First-principles data

O6Si2Zr [C222, no. 21] (3 GPa) was studied in GGA-PBEsol, where its lattice constant a equals 5.138 Å, its lattice constant b equals 9.770 Å, its lattice constant c equals 5.962 Å, its density equals 2.701 g/cm³, its mean distance to the nearest neighbour equals 1.648 Å and its mean distance from the Zr site to its 4 nearest neighbours equals 1.934 Å.

Within LDA, ordered AlP0.5As0.5 [F-43m, no. 216] is found to have a theoretical band gap of 1.31 eV.

Within PBE+U, strontium cerate (SrCeO3) [P3m1, no. 156] is found to have a lowest optical phonon at the zone centre (negative if imaginary) of 107.1 cm⁻¹.

ordered Sn0.125Si0.875C [Pm, no. 6] (+4.5% shear, axes [010] and [100]) was studied in GGA-PBEsol, where its mean distance to the nearest neighbour equals 1.889 Å, its shortest distance from Si to its first shell of neighbours equals 1.822 Å and its longest distance from Si to its first shell of neighbours equals 1.964 Å.

CSiSn2 [P-6m2, no. 187] was studied in rev-vdW-DF2, where its density equals 4.732 g/cm³, its mean distance to the nearest neighbour equals 2.618 Å, its lattice constant a equals 4.534 Å, its lattice constant c equals 5.469 Å and its mean distance from the Sn site to its 3 nearest neighbours equals 2.618 Å.

rorisite (CaFCl) [P4/nmm] (+3.6% biaxial strain in the (100) plane) was studied in AM05, where its theoretical smallest direct gap equals 5.676 eV.

Within GGA-PBEsol, ordered Mg0.75Cd0.25O [Pm-3m, no. 221] (3 GPa) is found to have a static permittivity of 16.8.

MnFe5 [P-3m1] (-0.75% biaxial strain in the (0001) plane) was studied in MEAM (force field), where its volume equals 11.7 Å³/atom.

Cu2GaInO4 [C2/m, no. 12] was studied in mBJ, where its theoretical smallest direct gap equals 1.069 eV.

InN2W [P63/mmc, no. 194] was studied in GGA-PBEsol, where its theoretical band gap equals 0.00 eV.

Ge2SbScTe5 [P3m1, no. 156] was studied in LDA, where its volume equals 27.6 Å³/atom.

As measured, LiCl (Fm-3m) has a formation enthalpy of -97.7 kcal/mol (single crystal, 298 K). Within MACE-MPA-0 (machine-learned potential), rock-salt lithium chloride is found to have an energy of formation of -1.91 eV/atom.